DFT results

We ran DFT-PBE on HfSiC₂ (P6₃mc) and found that its lowest zone-center optical phonon frequency (negative if imaginary) is 18.72 cm⁻¹.
When HfTi2TaN4 (P2/m) is calculated with PET-OMat-S (machine-learned potential), the lowest zone-center optical phonon frequency (negative if imaginary) is 41.10 cm⁻¹.
We ran DFT-PBE on a sheet of Al2TeSe (on the lattice of Ga2TeSe) and found that its lowest zone-center optical phonon frequency (negative if imaginary) is 53.01 cm⁻¹.
When BaHgF₄ (R3̄m) is calculated with DFT-PBEsol, the lowest zone-center optical phonon frequency (negative if imaginary) is 47.86 cm⁻¹.